{"compound": "α-alumina", "space_group": "R-3c", "system": "nearest-neighbor Hf_{Al}–H_{i} pair, charge -1, spin 1/2, about C1 symmetry, nucleus: Al with 6 O at 1.83 to 1.98 Å, 3.66 Å from the atom with the most spin", "method": "HSE06", "remark": "the isotropic part lacks core polarization", "smallest-magnitude principal value of the ²⁷Al hyperfine tensor [MHz]": 19.7, "intermediate-magnitude principal value of the ²⁷Al hyperfine tensor [MHz]": 19.9, "largest-magnitude principal component of A(²⁷Al) [MHz]": 22.3}
{"compound": "wurtzite aluminum nitride", "space_group": "P6_3mc", "system": "nearest-neighbor Ca_{Al}–Ga_{Al} pair, charge +1, spin 1, about C1 symmetry, nucleus: Al with 4 N at 1.85 to 1.93 Å, 1.93 Å from the atom with the most spin", "method": "HSE06", "remark": "the isotropic part lacks core polarization", "smallest-magnitude principal value of the ²⁷Al hyperfine tensor [MHz]": -10.4, "intermediate-magnitude principal value of the ²⁷Al hyperfine tensor [MHz]": -11.7, "largest-magnitude principal component of A(²⁷Al) [MHz]": -12.0}